Calculated properties

Formula	Symmetry	Case	Method	Result
InScSi₂O₇	C2	+0.75% shear, axes [010] and [001]	PBEsol	reciprocal of the direction-averaged inverse hole effective mass 2.232 m₀; total energy per atom referenced to zero strain 0.182 meV atom⁻¹; shear stress component 0.632 GPa
In3P2Sb	Imm2	+2.25% shear strain between [010] and [100]	BLYP	total energy per atom referenced to zero strain 0.857 meV atom⁻¹; shear stress component 0.383 GPa